[SG4] rock salt gallium phosphide (Fm3̄m): density of electronic states g(E) within roughly 0.2 eV on either side of the Fermi level = 0.523 states/eV per atom, average electron speed at the Fermi level = 8.378 10⁵ m/s
[SevenNet-0 (machine-learned potential)] BaPbBiTaO6 (Cm): volume per atom = 17 Å³ per atom
[PET-MAD-S 1.6 (machine-learned potential)] Ag2ZnGeS4 (I-42m): compression modulus = 60 GPa
[MACE-MPA-0 (machine-learned potential)] MoSi₄C₅ (P3m1): elastic stiffness c44 = 81.67 GPa, VRH Poisson's ratio = 0.258, isotropic aggregate V_P = 9.152 km s⁻¹, shear sound speed (polycrystalline) = 5.230 km s⁻¹, Debye temperature (elastic) = 779.1 K
[r²SCAN] cubic Laves phase ZrCo₂, under uniaxial strain of -0.8% in the [001] direction: density of electronic states g(E) within roughly 0.2 eV on either side of the Fermi level = 1.205 states/eV per atom, isotropically averaged Drude plasma energy = 3.886 eV, intraband plasma energy for polarisation parallel to the basal plane = 3.885 eV, bare c-axis plasma frequency ω_p,c = 3.889 eV, orientationally averaged ρλ figure of merit = 8.448 10⁻¹⁶ Ω m², basal-plane resistivity scaling figure of merit (ρ_0λ) = 8.438 10⁻¹⁶ Ω m²
[PET-MAD-S 1.6 (machine-learned potential)] Ti₈Hg (I4/mmm): E_f = 0.0 eV/atom
[HSE06] Sr₃InO (Pm3̄m), under biaxial strain of +2% in the (001) plane: volume per atom = 28 Å³ per atom
[HISS+SOC] ScHfN (P6̄m2): density of electronic states g(E) within roughly 0.2 eV on either side of the Fermi level = 0.277 states/eV per atom
[PET-MAD-S 1.6+D3(BJ) (machine-learned potential)] Cs3La2ScS6 (Cm): volume per atom = 30 Å³ per atom
[N12] SrPbTi2O6 (Pmm2): theoretical bandgap = 2.1 eV [expt.: Pb0.5Sr0.5TiO3 (alloy): optical gap 3.55 eV (film)]
[HSE06] IrPt₂Ni (Pmmm): total magnetic moment per atom = 0.9 μB per atom
[HSE06] Al₂GeSe (I4̄2d): theoretical bandgap = 1.8 eV
[HSE06] La3AuGa2 (P4/mmm): E_f = -0.7 eV/atom
[MACE-MPA-0 (machine-learned potential)] KBaSc₂O₆ (P4/mmm): compression modulus = 104 GPa
[HSE06] Hg₂MgSe₂Te (I4̄m2): volume per atom = 30 Å³ per atom
[r²SCAN] Ti₂AgAl₃ (Cmmm), under biaxial strain of +0.75% in the (010) plane: longest Ag–neighbour distance in the first coordination sphere = 2.884 Å, out-of-plane strain normal to (010) = -0.572 %
[r²SCAN] Y2C electride (R-3m), +0.8% biaxial strain in the (0001) plane: out-of-plane strain normal to (0001) = -0.304 %
[PBEsol] Cs₂MgPbCl₆ (Fm3̄m): E_f = -1.8 eV/atom
[SevenNet-0 (machine-learned potential)] Ti₃Zn₂Ga (P4/mmm): volume per atom = 15 Å³ per atom
[PBEsol] Ga₄SnSb₂Se (I4̄2m) (remark: without LO-TO splitting): highest optical phonon frequency at Γ = 228 cm-1
[N12] FrRbK2OI2 (I4mm): theoretical bandgap = 1.4 eV
[SevenNet-0 (machine-learned potential)] In3Al2AsSb4 (R3m): lowest Γ-point phonon frequency excluding acoustic modes (imaginary reported as negative) = 25.78 cm-1
[MACE-MPA-0 (machine-learned potential)] Al₆Sn₅ (R3̄c): arithmetic mean of the Voigt and Reuss shear moduli = 10.58 GPa, Young's modulus (Voigt–Reuss–Hill average) = 29.57 GPa, elastic stiffness c11 = 62.81 GPa, elastic stiffness c12 = 36.60 GPa, elastic stiffness c13 = 40.66 GPa, elastic stiffness c33 = 78.46 GPa
[PBEsol] InAl3N3As (P3m1): lowest Γ-point phonon frequency excluding acoustic modes (imaginary reported as negative) = 72.11 cm-1
[HISS] Ga₂NP (R3m), under uniaxial strain of +2% in the [11̄00] direction: density of electronic states g(E) within roughly 0.2 eV on either side of the Fermi level = 0.015 states/eV per atom
[PBEsol] ZnCdGeSiAs4 (I-4): density of electronic states g(E) within roughly 0.4 eV on either side of the Fermi level = 0.156 states/eV per atom, arithmetic mean of the Voigt and Reuss shear moduli = 31.37 GPa, Young's modulus (Voigt–Reuss–Hill average) = 81.30 GPa, frequency of the highest optical mode at Γ in the computed cell = 380.5 cm-1, formation energy referenced to the I4̄2m phases of Zn₂GeSiAs₄ and Cd₂GeSiAs₄ = 5.323 meV atom⁻¹, VRH Poisson's ratio = 0.296
[HSE06] Ta2V3Re (R-3m): theoretical bandgap = 0.0 eV
[BEEF-vdW] NiSn (P2₁/m), in the CuSn lattice: density of electronic states g(E) within roughly 0.2 eV on either side of the Fermi level = 0.705 states/eV per atom, average electron speed at the Fermi level = 4.843 10⁵ m/s
[PBEsol] Heusler FeCo₂Ge, +2.4% strain along the [110] axis, no transverse cell relaxation: density of electronic states g(E) within roughly 0.2 eV on either side of the Fermi level = 1.120 states/eV per atom, average electron speed at the Fermi level = 2.140 10⁵ m/s, spin polarization around the Fermi energy = -66.07 %, largest atomic spin magnetic moment = 2.833 μ_B, energy relative to the unstrained structure = 6.413 meV atom⁻¹, tension-positive uniaxial stress = 7.588 GPa
[PBEsol] V₂Os (P3̄m1), in the Nb₂Os lattice: density of electronic states g(E) within roughly 0.2 eV on either side of the Fermi level = 0.732 states/eV per atom
[LDA] AlSH (P6̄m2): volume per atom = 11 Å³ per atom
[PET-MAD-S 1.6 (machine-learned potential)] V2Re (P-3m1): elastic stiffness c44 = 84.32 GPa, VRH Poisson's ratio = 0.318, isotropic aggregate V_P = 5.010 km s⁻¹, shear sound speed (polycrystalline) = 2.587 km s⁻¹, Debye temperature (elastic) = 360.2 K